With HSE06+D3, we obtain for monoclinic CsTlO2 (space group C2/c) an E_f of -1.0 eV per atom.
Calculations on orthorhombic TbPd2Cd4 (space group Fmmm) with DFT-r2SCAN yield an E_f of -0.4 eV per atom.
Calculations on YCuTe2 (space group P2/m) with DFT-r2SCAN yield an E_f of -1.1 eV per atom.
Calculations on Tl4Au5Te4 (space group C2/m) with DFT-PBEsol yield an E_f of -0.1 eV per atom.
Calculations on rhombohedral Th3NpO8 (space group R-3m) with DFT-r2SCAN yield an E_f of -4.1 eV per atom.
With DFT-PBE, we obtain for La2MoO6 (space group Fm-3m) an E_f of -2.6 eV per atom.
Calculations on orthorhombic MnF3 (space group Cmcm) with r²SCAN+U yield an E_f of -2.7 eV per atom. Measurements on MnF3 (C2/c) find a formation enthalpy of -261 kcal/mol (298.15 K).
Calculations on AgSe2 (space group Pnnm) with DFT-r2SCAN yield an E_f of -0.1 eV per atom.
With DFT-PBE, we obtain for hexagonal LiMn6Ga2Ge4 (space group P6/mmm) an E_f of -0.1 eV per atom.
With DFT-r2SCAN, we obtain for tetragonal SrMg2Rh2 (space group I4/mmm) an E_f of -0.3 eV per atom.
Calculations on monoclinic YMoSbO6 (space group P2_1) with DFT-PBE yield an E_f of -2.3 eV per atom.
Calculations on tetragonal PbBiO2Cl (space group I4mm) with r²SCAN+rVV10 yield an E_f of -1.5 eV per atom.
Calculations on CsCu2Cl3 (space group Cmcm) with DFT-HSE06 yield an E_f of -1.2 eV per atom.
With r²SCAN+D4, we obtain for SbSCl7 (space group Fmm2) an E_f of -0.6 eV per atom.
With DFT-PBE, we obtain for orthorhombic Cs2NaCuCl4 (space group Fddd) an E_f of -1.5 eV per atom.
Calculations on rhombohedral TlOCl (space group R-3m) with optB86b-vdW yield an E_f of -0.8 eV per atom.
With r²SCAN+U, we obtain for Ca2MnOsO6 (space group P21/c) an E_f of -2.4 eV per atom.
Calculations on GdZnSbO (space group P4/nmm) with DFT-r2SCAN yield an E_f of -1.8 eV per atom.
With DFT-r2SCAN, we obtain for FrRbHfF6 (space group P3m1) an E_f of -3.7 eV per atom.
With DFT-PBE, we obtain for monoclinic LiAgAl2S4 (space group Pc) an E_f of -1.0 eV per atom.
With DFT-r2SCAN, we obtain for tetragonal FeRhAl2 (space group I4/mmm) an E_f of -0.7 eV per atom.
Calculations on orthorhombic BeB2O4 (space group Pna2_1) with DFT-HSE06 yield an E_f of -2.6 eV per atom.
With r²SCAN+U, we obtain for Tl2ZnCrF6 (space group P4/mmm) an E_f of -2.4 eV per atom.
Calculations on B7PO12 (space group P1) with DFT-PBE yield an E_f of -2.3 eV per atom.